First-principles data

Q: What does r2SCAN give for the N(O) defect in bixbyite indium oxide (remark: this charge state isn't settled)?
A: The nearest-neighbour N–O distance, charge state +5 is 1.27 Å and the distance of the N atom from the lattice site, charge +5 is 2.03 Å.